Computed values

Q: What does DFT-PBEsol give for Sc3P2Bi (space group P63/mmc, #194)?
A: The E_f is -1.31 eV/atom.